First-principles data

DFT (PBEsol) gives Au3Mg (I4/mmm) (-1% strain applied along the [001] axis) a density of states N(E) averaged over approximately E_F ± 0.2 eV of 0.295 states/eV per atom, a Fermi velocity averaged over the Fermi surface of 11.52 10⁵ m/s, a strain-induced change in total energy of 0.343 meV/atom and a uniaxial stress (+ tensile, − compressive) of -0.564 GPa.
HSE06 hybrid DFT gives BeHgCuS3 (Imm2) a density of states N(E) averaged over approximately E_F ± 0.2 eV of 0.184 states/eV per atom.